DFT results

| Formula | Symmetry | Method | Remark | Energy of mixing ΔE_mix (reference states: HfWN2 and HfMoN2, both in space group P-6m2) [meV per atom] |
|---|---|---|---|---|
| Hf3Mo2WN6 | R32 | r2SCAN+SOC | doubtful: the cell and its end members may not have kept one structure | -8.406 |
| Hf3MoW2N6 | R32 | r2SCAN+SOC | doubtful: the cell and its end members may not have kept one structure | -7.635 |